Computed values

| Compound | Case | Method | Remark | Result |
|---|---|---|---|---|
| bare C54-TiSi2(001) | H2 adsorbed on a full inhibitor layer of acetic acid (bound by AcOH → C2H3O2* + H*; 3.2 per nm²), 1.57 nm² cell, gas at 10 Pa | transition-state theory on r²SCAN+rVV10 | this method missed its lab check on layers' densities and losses; the slab has a lower form | log₁₀ of the equilibrium fractional surface coverage of the undissociated molecule at 250 °C, reactions excluded -7.7 |
| bare Co(0001) surface | bis(ethylcyclopentadienyl)ruthenium adsorbed on a full inhibitor layer of trimethoxy(propyl)silane (bound by Si(nPr)(OMe)3 → SiC6H15O3* + ½ H2; 1.4 per nm²), surface cell area 1.47 nm², p = 10 Pa | transition-state theory on r²SCAN+rVV10 | not checked against measurements; the inhibitors move aside, over an unknown barrier; with estimated vibrations | log₁₀ of the equilibrium fractional surface coverage of the undissociated molecule at 250 °C, reactions excluded -6.3 |
| bare amorphous Al2O3 | bis(ethylcyclopentadienyl)ruthenium adsorbed on a full inhibitor layer of aniline (bound by aniline → C6H6N* + H*; 2.7 per nm²), less one molecule per cell,, 1.11 nm² cell, gas at 10 Pa | transition-state theory on r²SCAN+rVV10 | not checked against measurements; crowded by its periodic images; one patch of a glass that a learned potential made; with estimated vibrations | log₁₀ of the equilibrium fractional surface coverage of the undissociated molecule at 250 °C, reactions excluded -2.7 |
| bare Pt(111) surface | MoCl5 adsorbed on a full inhibitor layer of butanal (bound by butanal → C4H7O* + ½ H2; 5.4 per nm²), surface cell area 1.67 nm², p = 10 Pa | transition-state theory on optB88-vdW//r²SCAN+rVV10 | not checked against measurements; the adsorbed precursor is ionized, so this holds only at about one per cell; the reference layer relaxed to a lower form; with estimated vibrations | log₁₀ of the equilibrium fractional surface coverage of the undissociated molecule at 400 °C, reactions excluded -6.2 |
| bare Ru(0001) surface | RuO4 adsorbed on a full inhibitor layer of 1-hexyne (bound by BuCCH → C6H9* + ½ H2; 6.3 per nm²), less one molecule per cell,, surface cell area 1.57 nm², p = 10 Pa | transition-state theory on r²SCAN+rVV10 | not checked against measurements; it binds more strongly between the inhibitors; the adsorbed precursor is ionized, so this holds only at about one per cell; with estimated vibrations | log₁₀ of the equilibrium fractional surface coverage of the undissociated molecule at 250 °C, reactions excluded -4.2 |
| model of the native oxide film on cobalt, wurtzite CoO(0001) with bridging OH at a surface density of 5.7 nm⁻² | Mo(C6H6)2 adsorbed, surface cell area 1.40 nm², p = 10 Pa | transition-state theory on optB88-vdW//r²SCAN+rVV10 | not checked against measurements; a structure isn't fully relaxed; this method nearly closes the oxide's gap | log₁₀ of the equilibrium fractional surface coverage of the undissociated molecule at 250 °C, reactions excluded -5.0 |
| bare TiN(100) | dicarbonyl(cyclopentadienyl)(ethyl)ruthenium adsorbed on a full inhibitor layer of butanethiol (bound by BuSH → C4H9S* + ½ H2; 5.6 per nm²), less one molecule per cell,, 1.78 nm² cell, gas at 10 Pa | transition-state theory on optB88-vdW//r²SCAN+rVV10 | not checked against measurements; its electronic state is in doubt; the reference layer relaxed to a lower form; with estimated vibrations | log₁₀ of the equilibrium fractional surface coverage of the undissociated molecule at 250 °C, reactions excluded -8.7 |
| W(110), with half a layer of O in threefold hollows (2×1) | MoOCl4 adsorbed, 1.13 nm² cell, gas at 10 Pa | transition-state theory on rev-vdW-DF2//r²SCAN+rVV10 | not checked against measurements; a structure isn't fully relaxed; includes a rearrangement of the surface | log₁₀ of the equilibrium fractional surface coverage of the undissociated molecule at 250 °C, reactions excluded 0.0 |
| bare Rh(111) surface | tetrakis(dimethylamido)hafnium adsorbed on a full inhibitor layer of butanethiol (bound by BuSH → C4H9S* + ½ H2; 7.0 per nm²), less one molecule per cell,, surface cell area 0.99 nm², p = 10 Pa | transition-state theory on optB88-vdW//r²SCAN+rVV10 | not checked against measurements; its electronic state is in doubt; r2SCAN+rVV10's magnetism here may be an artefact; the reference layer relaxed to a lower form; with estimated vibrations | log₁₀ of the equilibrium fractional surface coverage of the undissociated molecule at 250 °C, reactions excluded -7.5 |
| methylated amorphous SiO2 (a model of SiOCH), with 2.8 Si-CH3 and 1.4 OH per nm², carrying the product of O-H* + MoCp2H2 → O-MoH2(C5H5)* + CpH | H2 adsorbed, 1.45 nm² cell, gas at 10 Pa | transition-state theory on ωB97M-V//r²SCAN+rVV10 | not checked against measurements; one patch of a glass that a learned potential made; the slab may have a lower form | log₁₀ of the equilibrium fractional surface coverage of the undissociated molecule at 250 °C, reactions excluded -9.1 |
| bare Ir(111) surface | bis(ethylcyclopentadienyl)ruthenium adsorbed on a full inhibitor layer of aniline (bound by aniline → aniline*; 1.3 per nm²), less one molecule per cell,, surface cell area 1.59 nm², p = 10 Pa | transition-state theory on r²SCAN+rVV10 | not checked against measurements; with estimated vibrations | log₁₀ of the equilibrium fractional surface coverage of the undissociated molecule at 250 °C, reactions excluded -2.2 |
| amorphous HfO2 with 6.7×10¹⁴ OH/cm² | tetrakis(dimethylamido)hafnium adsorbed on a full inhibitor layer of butanoic acid (bound by nPrCOOH + OH* → C4H7O2* + H2O; 5.0 per nm²), less one molecule per cell,, surface cell area 1.19 nm², p = 10 Pa | transition-state theory on optB88-vdW//r²SCAN+rVV10 | not checked against measurements; one patch of a glass that a learned potential made; with estimated vibrations | log₁₀ of the equilibrium fractional surface coverage of the undissociated molecule at 250 °C, reactions excluded -5.1 |
| Si0.5Ge0.5(100) with Si-OH and Ge-H on every dimer, zigzagging between the two sides of the row | HfCl4 adsorbed on a full inhibitor layer of (dimethylamino)trimethylsilane (bound by SiMe3(NMe2) + H* → SiC3H9* + C2H7N; 3.3 per nm²), surface cell area 1.22 nm², p = 10 Pa | transition-state theory on ωB97M-V//r²SCAN+rVV10 | not checked against measurements; one random arrangement of the alloy; with estimated vibrations | log₁₀ of the equilibrium fractional surface coverage of the undissociated molecule at 250 °C, reactions excluded -9.5 |
| bare Cu(111) | tricarbonyl(trimethylenemethane)ruthenium adsorbed on a full inhibitor layer of HCOOH (bound by HCOOH → CHO2* + ½ H2; 6.7 per nm²), 1.48 nm² cell, gas at 10 Pa | transition-state theory on r²SCAN+rVV10 | not checked against measurements; with estimated vibrations | log₁₀ of the equilibrium fractional surface coverage of the undissociated molecule at 250 °C, reactions excluded -9.1 |
| Mo(110), with half a layer of O in threefold hollows (2×1) | HfCl4 adsorbed on a full inhibitor layer of butanethiol (bound by BuSH → C4H9S* + ½ H2; 5.0 per nm²), less one molecule per cell,, 1.82 nm² cell, gas at 10 Pa | transition-state theory on rev-vdW-DF2//r²SCAN+rVV10 | not checked against measurements; the reference layer relaxed to a lower form; with estimated vibrations | log₁₀ of the equilibrium fractional surface coverage of the undissociated molecule at 250 °C, reactions excluded -9.8 |
| amorphous MoO3 with 4.1 OH per nm² (a model of molybdenum's native oxide), carrying the product of O-H* + Ru(acac)2(CO)2 → O-Ru(acac)(CO)2* + Hacac | H2 adsorbed, surface cell area 1.46 nm², p = 10 Pa | transition-state theory on r²SCAN+rVV10 | not checked against measurements; one patch of a glass that a learned potential made; the precursor's own reaction is doubtful | log₁₀ of the equilibrium fractional surface coverage of the undissociated molecule at 250 °C, reactions excluded -7.7 |
| β-Si3N4(0001) slab with coverages of 6.0 nm⁻² for Si-H and 6.0 nm⁻² for NH | (cyclopentadienyl)tris(dimethylamido)hafnium adsorbed, surface cell area 1.50 nm², p = 10 Pa | transition-state theory on r²SCAN+rVV10 | not checked against measurements | log₁₀ of the equilibrium fractional surface coverage of the undissociated molecule at 250 °C, reactions excluded -8.2 |
| (NH2 + H)/Si(100)-(2×1) (1 NH2 and 1 H per dimer, all NH2 on the same side of the row) | MoCl5 adsorbed on a full inhibitor layer of butanethiol (bound by BuSH + NH2* → C4H9S* + NH3; 3.4 per nm²), surface cell area 1.18 nm², p = 10 Pa | transition-state theory on rev-vdW-DF2//r²SCAN+rVV10 | not checked against measurements; with estimated vibrations | log₁₀ of the equilibrium fractional surface coverage of the undissociated molecule at 400 °C, reactions excluded -8.9 |
| hydroxylated rutile SnO2(110), with 4.7 terminal OH and 4.7 bridging OH per nm² | tricarbonyl(trimethylenemethane)ruthenium adsorbed on a full inhibitor layer of (dimethylamino)trimethylsilane (bound by SiMe3(NMe2) + H* → SiC3H9* + C2H7N; 2.3 per nm²), 1.29 nm² cell, gas at 10 Pa | transition-state theory on optB88-vdW//r²SCAN+rVV10 | not checked against measurements; sensitive to the slab's thickness; with estimated vibrations | log₁₀ of the equilibrium fractional surface coverage of the undissociated molecule at 250 °C, reactions excluded -9.5 |
| bare Ta(110) surface | MoCl5 adsorbed on a full inhibitor layer of aniline (bound by aniline → C6H6N* + ½ H2; 2.4 per nm²), surface cell area 1.23 nm², p = 10 Pa | transition-state theory on optB88-vdW//r²SCAN+rVV10 | not checked against measurements; the adsorbed precursor is ionized, so this holds only at about one per cell; with estimated vibrations | log₁₀ of the equilibrium fractional surface coverage of the undissociated molecule at 400 °C, reactions excluded 0.0 |